Q: What does G0W0@ωB97X-D3(BJ)//ωB97X-D3(BJ) give for gaseous VCl (name: vanadium monochloride) (remark: not checked against measurements)?
A: The binding energy of occupied level 7 (counted from the highest, with levels of like energy grouped) is 11.6 eV, the binding energy of occupied level 8 (counted from the highest, with levels of like energy grouped) is 11.8 eV and the binding energy of occupied level 9 (counted from the highest, with levels of like energy grouped) is 23.2 eV.

Task: estimate the G0W0@ωB97X-D3(BJ)//ωB97X-D3(BJ) result for gaseous SiH3(CH2SiMe3) (name: (trimethylsilylmethyl)silane).
Answer: binding energy of occupied level 7 (counted from the highest, with levels of like energy grouped) 13.9 eV, binding energy of occupied level 8 (counted from the highest, with levels of like energy grouped) 14.3 eV, binding energy of occupied level 9 (counted from the highest, with levels of like energy grouped) 14.7 eV, binding energy of occupied level 10 (counted from the highest, with levels of like energy grouped) 15.7 eV and binding energy of occupied level 11 (counted from the highest, with levels of like energy grouped) 17.5 eV